Boltzmann equation in PET-MAD, on a structure that the potential relaxed and DFT didn't predicts that Cs3LaCu2Te4 (C2/m) (temperature: 300) has a relative weight of the Wigner coherence term in κ_lat at 300 K (BTE with an ML interatomic potential) of 9 %, a relative contribution of four-phonon processes to the scattering of heat-carrying modes at 300 K, from the Boltzmann transport equation with a machine-learned potential of 12 % and a Λ_50 at 300 K (phonon BTE, MLIP) of 12.1 nm.

Boltzmann equation in PET-MAD, on a structure that the potential relaxed and DFT didn't predicts that AgInSnS4 (Imma) (temperature: 300) has a relative weight of the Wigner coherence term in κ_lat at 300 K (BTE with an ML interatomic potential) of 20 %, a relative contribution of four-phonon processes to the scattering of heat-carrying modes at 300 K, from the Boltzmann transport equation with a machine-learned potential of 13 % and a Λ_50 at 300 K (phonon BTE, MLIP) of 8.1 nm.

Boltzmann equation in PET-MAD, on a structure that the potential relaxed and DFT didn't gives ZrIrSb (F-43m) (temperature: 300) a relative weight of the Wigner coherence term in κ_lat at 300 K (BTE with an ML interatomic potential) of 0.0 %, a relative contribution of four-phonon processes to the scattering of heat-carrying modes at 300 K, from the Boltzmann transport equation with a machine-learned potential of 6 % and a Λ_50 at 300 K (phonon BTE, MLIP) of 40.8 nm.

Boltzmann equation in PET-MAD, on a structure that the potential relaxed and DFT didn't predicts that AlRhO3 (P6_3/mmc) (temperature: 300, grain: 20) has a relative weight of the Wigner coherence term in κ_lat at 300 K (BTE with an ML interatomic potential) of 0.0 %, a relative contribution of four-phonon processes to the scattering of heat-carrying modes at 300 K, from the Boltzmann transport equation with a machine-learned potential of 3 %, a Λ_50 at 300 K (phonon BTE, MLIP) of 97.5 nm and an orientationally averaged lattice thermal conductivity κ_lat with grain-boundary scattering (d = 20 nm, T = 300 K, ML potential, BTE) of 15.65 W/mK.

Boltzmann equation in PET-MAD, on a structure that the potential relaxed and DFT didn't predicts that RbBaBi (Pnma) (temperature: 300) has a relative weight of the Wigner coherence term in κ_lat at 300 K (BTE with an ML interatomic potential) of 10 %, a relative contribution of four-phonon processes to the scattering of heat-carrying modes at 300 K, from the Boltzmann transport equation with a machine-learned potential of 14 % and a Λ_50 at 300 K (phonon BTE, MLIP) of 12.8 nm.

Boltzmann equation in PET-OMat, on a structure that the potential relaxed and DFT didn't gives Ho2YSbO3 (C2/m) (temperature: 300) a relative weight of the Wigner coherence term in κ_lat at 300 K (BTE with an ML interatomic potential) of 17 %, a relative contribution of four-phonon processes to the scattering of heat-carrying modes at 300 K, from the Boltzmann transport equation with a machine-learned potential of 19 %, a Λ_50 at 300 K (phonon BTE, MLIP) of 18.2 nm, a 300 K lattice thermal conductivity (LTC) along a from the Peierls–Boltzmann equation using a machine-learned potential of 1.56 W/mK, a κ_lat along the b axis at 300 K from the phonon Boltzmann equation with a machine-learned potential of 1.99 W/mK and a lattice thermal conductivity along the c axis at 300 K (BTE, MLIP) of 1.26 W/mK.

Boltzmann equation in PET-MAD, on a structure that the potential relaxed and DFT didn't gives KNaTe (Pnma) (temperature: 300) a relative weight of the Wigner coherence term in κ_lat at 300 K (BTE with an ML interatomic potential) of 8 %, a relative contribution of four-phonon processes to the scattering of heat-carrying modes at 300 K, from the Boltzmann transport equation with a machine-learned potential of 10 % and a Λ_50 at 300 K (phonon BTE, MLIP) of 16.4 nm.

Boltzmann equation in PET-MAD, on a structure that the potential relaxed and DFT didn't gives BaGe(BO3)2 (R-3) (temperature: 300) a relative weight of the Wigner coherence term in κ_lat at 300 K (BTE with an ML interatomic potential) of 7 %, a relative contribution of four-phonon processes to the scattering of heat-carrying modes at 300 K, from the Boltzmann transport equation with a machine-learned potential of 13 % and a Λ_50 at 300 K (phonon BTE, MLIP) of 16.8 nm.

Boltzmann equation in PET-OMAD, on a structure that the potential relaxed and DFT didn't gives K2Pd3Te4 (Fddd) (temperature: 300) a relative weight of the Wigner coherence term in κ_lat at 300 K (BTE with an ML interatomic potential) of 29 %, a relative contribution of four-phonon processes to the scattering of heat-carrying modes at 300 K, from the Boltzmann transport equation with a machine-learned potential of 22 % and a Λ_50 at 300 K (phonon BTE, MLIP) of 5.3 nm.

Boltzmann equation in PET-MAD, on a structure that the potential relaxed and DFT didn't gives double perovskite Ba2MgWO6 (Fm-3m) (temperature: 300) a relative weight of the Wigner coherence term in κ_lat at 300 K (BTE with an ML interatomic potential) of 3 %, a relative contribution of four-phonon processes to the scattering of heat-carrying modes at 300 K, from the Boltzmann transport equation with a machine-learned potential of 6 % and a Λ_50 at 300 K (phonon BTE, MLIP) of 34.2 nm.

Boltzmann equation in PET-OMat, on a structure that the potential relaxed and DFT didn't gives SmThN2Br (P6_3mc) (temperature: 300) a relative weight of the Wigner coherence term in κ_lat at 300 K (BTE with an ML interatomic potential) of 1 %, a relative contribution of four-phonon processes to the scattering of heat-carrying modes at 300 K, from the Boltzmann transport equation with a machine-learned potential of 15 % and a Λ_50 at 300 K (phonon BTE, MLIP) of 30.5 nm.

Boltzmann equation in PET-MAD, on a structure that the potential relaxed and DFT didn't gives SrPtRh2O6 (Cmcm) (temperature: 300) a relative weight of the Wigner coherence term in κ_lat at 300 K (BTE with an ML interatomic potential) of 1 %, a relative contribution of four-phonon processes to the scattering of heat-carrying modes at 300 K, from the Boltzmann transport equation with a machine-learned potential of 5 % and a Λ_50 at 300 K (phonon BTE, MLIP) of 51.8 nm.

Boltzmann equation in PET-MAD, on a structure that the potential relaxed and DFT didn't gives NaTlSe2 (I-42d) (temperature: 300) a relative weight of the Wigner coherence term in κ_lat at 300 K (BTE with an ML interatomic potential) of 25 %, a relative contribution of four-phonon processes to the scattering of heat-carrying modes at 300 K, from the Boltzmann transport equation with a machine-learned potential of 30 % and a Λ_50 at 300 K (phonon BTE, MLIP) of 6.2 nm.

Boltzmann equation in PET-MAD, on a structure that the potential relaxed and DFT didn't predicts that K3InP2 (Ibam) (temperature: 300) has a relative weight of the Wigner coherence term in κ_lat at 300 K (BTE with an ML interatomic potential) of 20 %, a relative contribution of four-phonon processes to the scattering of heat-carrying modes at 300 K, from the Boltzmann transport equation with a machine-learned potential of 19 % and a Λ_50 at 300 K (phonon BTE, MLIP) of 5.8 nm.

Boltzmann equation in PET-MAD, on a structure that the potential relaxed and DFT didn't gives dimagnesium titanate (R3m) (temperature: 300) a relative weight of the Wigner coherence term in κ_lat at 300 K (BTE with an ML interatomic potential) of 3 %, a relative contribution of four-phonon processes to the scattering of heat-carrying modes at 300 K, from the Boltzmann transport equation with a machine-learned potential of 3 % and a Λ_50 at 300 K (phonon BTE, MLIP) of 62.2 nm.

Boltzmann equation in PET-MAD, on a structure that the potential relaxed and DFT didn't predicts that CdAu2O4 (I41/a) (temperature: 300) has a relative weight of the Wigner coherence term in κ_lat at 300 K (BTE with an ML interatomic potential) of 4 %, a relative contribution of four-phonon processes to the scattering of heat-carrying modes at 300 K, from the Boltzmann transport equation with a machine-learned potential of 13 % and a Λ_50 at 300 K (phonon BTE, MLIP) of 28.2 nm.